When YIn2N3 (C2/c, monoclinic) is calculated with GGA-PBEsol, the cell volume per atom is 13.2 Å^3/atom.
We ran GGA-PBEsol on Hf3ZrC2N2 (I4/mmm) (-0.75% biaxial strain in the (001) plane) and found that its cell volume per atom is 11.7 Å^3/atom.